First-principles data

| compound | system | theory | remark | E<sub>form</sub> (q = 0, most stable site) [eV] |
|---|---|---|---|---|
| V_O defect in amorphous InGaZnO<sub>4</sub> generated with a cooling rate of 270 K/ps | 168-atom supercell, sample 2, E<sub>F</sub> at the CBM, referenced to ½O<sub>2</sub> | r2SCAN meta-GGA | a learned potential made the glass; not checked against measurements | 2.69 |